| compound | space group | case | theory | remark | result |
|---|---|---|---|---|---|
| ordered In₀.₅Al₀.₅P | P-4m2 | nickel substitutional on aluminum | r²SCAN with HSE06 band edges | this method missed its lab check on levels | zero-phonon line energy E_ZPL for capture of an electron by the defect with charge 0 1.56 eV; relaxation energy for electron capture in charge state 0 0.24 eV; average phonon energy for electron capture in charge state 0 32 meV; S (Huang–Rhys, lower bound) for e⁻ capture at q = 0 7.4; classical nonradiative multiphonon (NMP) barrier for electron capture in charge state 0 1.86 eV; emission FWHM at room temperature for electron capture in charge state 0 0.28 eV |
| RhCl(PF₃)₂(a) → RhCl(PF₃)(a) + PF₃(a) on Rh(211) precovered with 7.3 × 10¹⁴ CO/cm² | - | slab area 1.78 × 10⁻¹⁴ cm² per cell | rev-vdW-DF2 | this method missed its lab check on clean surfaces' barriers; it may split as it lands | transition-state energy relative to the adsorbed reactant 0.09 eV |